Computed values

Compound & Symmetry & Functional & Formation enthalpy [eV/atom] \\
\hline
NbRhSb & #216 & r²SCAN+rVV10 & -0.43 \\
Br2CsF & #123 & optB86b-vdW & -1.44 \\
CaZnAs4 & F222 & r²SCAN & -0.47 \\
GeHf2 & #140 & r²SCAN & -0.72 \\
Br2NZr2 & #164 & rev-vdW-DF2 & -1.59 \\
PtZnGa & F-43m & PBE & -0.48 \\
CNYZr & #123 & r²SCAN & -1.38 \\
Cs2GaNaP2 & #72 & vdW-DF3-opt2 & -0.52 \\